DFT results

Task: estimate the DFT (r2SCAN) result for CdCr2Se3S (No. 44).
Answer: net magnetic moment μ 0.86 Bohr magnetons per atom

Q: What does DFT (r2SCAN) give for HoGa6 (No. 125)?
A: The average net Bader charge per Ho atom is 1.51 e and the average net Bader charge per Ga atom is -0.25 e.

Task: estimate the DFT (r2SCAN) result for La18Co28In3 (No. 139).
Answer: bulk modulus K 71 GPa

Q: What does DFT (r2SCAN) give for YAg2Zn3 (No. 191)?
A: The distance between nearest zinc atoms is 2.65 Å, the closest Ag–Zn contact distance is 2.69 Å and the closest Y–Ag contact distance is 3.06 Å.

Task: estimate the DFT (r2SCAN) result for FeRhPtCu (F-43m).
Answer: average net Bader charge per Fe atom 0.85 e, average net Bader charge per Rh atom -0.30 e, average net Bader charge per Pt atom -0.81 e and average net Bader charge per Cu atom 0.26 e

Task: estimate the DFT (r2SCAN) result for NiPd2Au (R-3m).
Answer: reflectivity at 450 nm 63 %, reflectivity at 550 nm 64 %, reflectivity at 633 nm 66 % and reflectivity at 650 nm 66 %

Task: estimate the DFT (r2SCAN) result for ZrTi2NiPd3As4 (No. 6).
Answer: closest Ni–As contact distance 2.38 Å, closest Pd–As contact distance 2.44 Å, closest Ti–As contact distance 2.57 Å and closest Zr–As contact distance 2.68 Å

Q: What does r²SCAN shifted to the HSE06 gap give for Sr2BeHfS5 (No. 36)?
A: The long-wavelength limit of the optical refractive index n∞ is 2.37, the ε∞ is 5.60, the refractive index at 589 nm is 2.52, the Δn(λ → ∞) is 0.123, the Δn at 589 nm is 0.188 and the direct-transition absorption onset at α = 1 × 10⁴ cm⁻¹ is 2.69 eV.

Q: What does DFT (r2SCAN) give for Y4Mg3Bi (No. 166)?
A: The electric field gradient (EFG) Vzz at bismuth nuclei is -6.26 ×10²¹ V/m², the EFG asymmetry (Bi) is 0.00, the Bi NQCC (absolute value) is 63.9 MHz and the highest Bi NQR frequency is 10.7 MHz.

Task: estimate the DFT (r2SCAN) result for MgMn2S4 (Imma).
Answer: splitting between the top valence band and the next same-spin band 0.02 eV

Q: What does DFT (r2SCAN) give for gadolinium hexaboride (GdB6) (No. 221)?
A: The bulk modulus K is 179 GPa.
As measured, GdB6 (Pm-3m) has a bulk modulus of 190 GPa (single crystal, 298 K, X-ray compression).

Q: What does hybrid DFT (HSE06) give for SrLaMgTaO6 (No. 7)?
A: The calculated energy gap is 5.83 eV.